Calculated properties

| formula | space group | method | remark | mean altermagnetic spin-splitting energy calculated with the HSE06 hybrid functional [eV] |
|---|---|---|---|---|
| CeMnCl6 | #102 | a test of r²SCAN+U's magnetic order (no splitting calculated) | not an altermagnet | 0.000 |
| NaCuVF7 | C2/c | HSE06 | - | 0.054 |
| Ba2Sm2Fe4O11 | P4/mmm | a test of r²SCAN's magnetic order (no splitting calculated) | - | 0.000 |
| MgMoO3 | #62 | HSE06 | - | 0.009 |
| BaCrRuH6 | #9 | HSE06 | - | 0.129 |
| Cr2(OH)3Cl3 | Fdd2 | a test of r²SCAN+U's magnetic order (no splitting calculated) | not an altermagnet, but too close in energy to one to be ranked | 0.000 |
| calcite-type iron(III) borate | - | a study of an altermagnet's splitting in HSE06 (with r²SCAN+U's k-mesh correction) | from a coarse k-mesh | 0.068 |
| CsVSe2 | #122 | a test of r²SCAN+rVV10's magnetic order (no splitting calculated) | not an altermagnet | 0.000 |
| AlV2O4 | #119 | HSE06 | - | 0.146 |
| NiAs-type manganese monotelluride | - | HSE06 | - | 0.296 |
| kaliochalcite (KCu2H3S2O10) | - | a study of an altermagnet's splitting in HSE06 (with r²SCAN's k-mesh correction) | from a coarse k-mesh | 0.039 |
| Cu4SiO6 | #21 | a test of r²SCAN+U's magnetic order (no splitting calculated) | not an altermagnet | 0.000 |
| BaSm2CuO5 | #127 | a test of r²SCAN's magnetic order (no splitting calculated) | - | 0.000 |
| Cu3ZnBeO5 | Cm | a test of r²SCAN+U's magnetic order (no splitting calculated) | not an altermagnet | 0.000 |
| CuMg9O10 | C2/m | a test of r²SCAN+U's magnetic order (no splitting calculated) | not an altermagnet | 0.000 |
| FeVO3 | #161 | a study of an altermagnet's splitting in HSE06 (with r²SCAN+U's k-mesh correction) | from a coarse k-mesh | 0.046 |
| ferrous thiocyanate (Fe(SCN)2) | #12 | a test of r²SCAN+rVV10's magnetic order (no splitting calculated) | not an altermagnet | 0.000 |
| MnFe3O2(PO4)2 | #14 | HSE06 | - | 0.009 |
| In2IrO6 | P42/mnm | a test of r²SCAN's magnetic order (no splitting calculated) | not an altermagnet | 0.000 |
| CaYMnZrO6 | #9 | a test of r²SCAN's magnetic order (no splitting calculated) | not an altermagnet | 0.000 |
| NiOs2O6 | #136 | HSE06 | - | 0.056 |
| LiV3O4 | #91 | a test of r²SCAN+U's magnetic order (no splitting calculated) | - | 0.000 |
| AgFe4F14 | P21/c | HSE06 | - | 0.115 |
| CuNi3O4 | #65 | a test of r²SCAN+U's magnetic order (no splitting calculated) | not an altermagnet | 0.000 |